DFT results

At the G0W0 from HSE06 with spin-orbit coupling level, Ge$_{2}$SSe (space group P2$_{1}$/m) (start: HSE06) shows a margin of the class by G0W0 of 0.47 eV and an inversion energy by G0W0 (negative if inverted) of 0.47 eV.
According to G0W0 from HSE06 with spin-orbit coupling, Y2Te3 (space group P42/mmc) (start: HSE06) has a margin of the class by G0W0 of 0.22 eV and an inversion energy by G0W0 (negative if inverted) of 0.22 eV.
At the G0W0 from HSE06 with spin-orbit coupling level, SeSn (space group R-3m) (start: HSE06) shows a margin of the class by G0W0 of 0.17 eV and an inversion energy by G0W0 (negative if inverted) of 0.17 eV.
According to G0W0 from HSE06 with spin-orbit coupling, AsIn$_{2}$Sb (space group P-4m2) (start: HSE06) has a margin of the class by G0W0 of 0.29 eV and an inversion energy by G0W0 (negative if inverted) of 0.29 eV.
According to G0W0 from HSE06 with spin-orbit coupling, As$_{2}$GeZn (space group P-42c) (start: HSE06) has a margin of the class by G0W0 of 0.65 eV and an inversion energy by G0W0 (negative if inverted) of 0.65 eV.
At the G0W0 from HSE06 with spin-orbit coupling level, Co$_{3}$Ge$_{4}$Si$_{3}$ (space group Im-3m) (start: HSE06) shows a margin of the class by G0W0 of 0.41 eV and an inversion energy by G0W0 (negative if inverted) of 0.41 eV.
At the G0W0 from HSE06 with spin-orbit coupling level, PbBi2Te2Se2 (space group R-3m) (start: HSE06) shows a margin of the class by G0W0 of 0.33 eV and an inversion energy by G0W0 (negative if inverted) of -0.33 eV.
At the G0W0 from HSE06 with spin-orbit coupling level, HfRaSe$_{3}$ (space group P6$_{3}$/mmc) (start: HSE06) shows a margin of the class by G0W0 of 0.75 eV and an inversion energy by G0W0 (negative if inverted) of 0.75 eV.